{"formula": "monoclinic Pd8AgGe2", "sg": "No. 12", "xc": "MACE-MPA-0 (machine-learned potential)", "formation energy per atom [eV per atom]": -0.3}